First-principles data

Calculations on the (100) surface of VCoSi (Pnma) (6.0 Å film) with DFT (PBE) yield a workfunction of 4.78 eV.
Calculations on Pb4SiGe (P4/mmm) with DFT (PBE) yield a unit-cell parameter a of 5.106 Å, a lattice parameter c of 7.080 Å, a ρ of 8.363 g/cm³, a ⟨d_NN⟩ of 3.090 Å and an average bond length from Si to its 8 closest atoms of 3.081 Å.
With PBE+D3, we obtain for a sheet of Sb4SeS5 (Cm) (1 layer) (remark: doubtful) an electron affinity of 5.03 eV.
Measurements on ZnS (P63mc) find a band gap of 3.91 eV (2H, 2 K, gap at Gamma). Calculations on wurtzite ZnS (P63mc) with HSE06@PBE yield a theoretical largest spacing between adjacent energy levels near the Fermi level of 3.477 eV and a theoretical ε(lowest unoccupied) − ε(highest occupied) of 3.477 eV.
With DFT-LDA, we obtain for Cs2BiSbO4 (C2) (remark: doubtful: it relaxed to a cell whose proportions differ from the given one's by over 8%) a VRH shear modulus G of 13.66 GPa and an isotropic Young's modulus in the Voigt–Reuss–Hill (VRH) scheme of 35.71 GPa.
Calculations on the (100) surface of WTiO4 (I-4m2) (3.9 Å film) with DFT (PBE) yield a ⟨d_NN⟩ of 1.868 Å, a film thickness t from the outermost nuclear positions of 2.873 Å and a shortest interatomic contact of 1.792 Å.
Calculations on a (010)-oriented MgSnO2 surface (P21/m) (3.5 Å film) with HSE06+D3(BJ) yield a theoretical electronic band gap of 2.77 eV.
With PET-OMAD-S (machine-learned potential), we obtain for HgZnSe2 (P3m1) a C44 of 17.67 GPa, a polycrystalline Poisson's ratio ν (Hill average) of 0.345, a longitudinal sound velocity v_l (polycrystalline) of 3.410 km/s, a v_t (polycrystal) of 1.661 km/s and a Debye characteristic temperature from elastic data of 188.9 K.
Calculations on a (100)-oriented HfSnO4 surface (Cmmm) (13.6 Å film) with DFT (PBEsol) yield a ⟨d_NN⟩ of 2.023 Å, a film thickness t from the outermost nuclear positions of 12.95 Å and a shortest interatomic contact of 1.958 Å.
Calculations on a (110)-oriented cubic ScN surface (11.2 Å film) with DFT (PBE) yield a surface formation energy of 2.71 J m-2.
Calculations on MgZnGeSiO6 (R3) with MACE-MPA-0 (machine-learned potential) yield a Debye characteristic temperature from elastic data of 643.6 K.
Calculations on a (10-10)-oriented SnSi5C6 surface (P31m) (14.3 Å film) with DFT-LDA yield a surface formation energy of 2.83 J m-2.
Calculations on the (100) surface of Pb3Se2Te (Immm) (8.9 Å film) with LAK (remark: doubtful: it includes the strain energy of another functional's geometry) yield a surface formation energy of 0.21 J m-2.
Calculations on a (10-10)-oriented ReRu surface (R-3m) (3.9 Å film) with vdW-DF-C09 (remark: doubtful: it includes the strain energy of another functional's geometry) yield a surface formation energy of 3.82 J m-2.
In the lab, Al0.5In0.5N (alloy, wurtzite, P63mc) shows an optical gap of 2.56 eV (film, sputtered on sapphire, degenerate n-type 10^20-10^21 cm-3, Burstein-Moss shifted). Calculations on a (010)-oriented InAlN2 surface (Cm) (6.6 Å film) with HSE06@PBE yield a theoretical electronic band gap of 2.18 eV.
With DFT-LDA, we obtain for a (100)-oriented Ti3CN2 surface (C2/m) (13.5 Å film) a workfunction of 3.88 eV.
With DFT (PBE), we obtain for PtHg2GaPb2 (R-3m) an electronic DOS in a window of about ±0.2 eV centered on the Fermi energy of 0.380 states/eV per atom.
Calculations on B12AsP (R3m) with r2SCAN+D4 yield a formation energy from the elements of -0.27 eV/atom.
Calculations on CaPbZrHfO6 (R3m) with r2SCAN meta-GGA yield a harmonic mean of the directional hole effective masses of 1.616 m_e.
With MACE-MPA-0 (machine-learned potential), we obtain for FeTaO4 (P21/c) (remark: not the ground state; without LO-TO splitting) a highest Γ-point phonon frequency of 802 cm-1.
In experiments on undoped Ga2O3 (C2/m), the band gap is 4.8 eV. With HSE06@PBE, we obtain for a neutral oxygen interstitial (O_i) in monoclinic Ga2O3 (30-atom cell) a theoretical largest spacing between adjacent energy levels near the Fermi level of 3.941 eV and a theoretical ε(lowest unoccupied) − ε(highest occupied) of 3.941 eV.
Calculations on a (010)-oriented Pt2AuAg surface (C2/m) (8.4 Å film) with WC (remark: doubtful: it includes the strain energy of another functional's geometry) yield a surface formation energy of 2.03 J m-2.
With PET-OMAD-S (machine-learned potential), we obtain for ZrTa2C3 (Immm) a formation energy from the elements of -0.82 eV/atom.
Calculations on Pt2Al9 (P21/c) with DFT (PBEsol) yield an electronic DOS in a window of about ±0.4 eV centered on the Fermi energy of 0.272 states/eV per atom.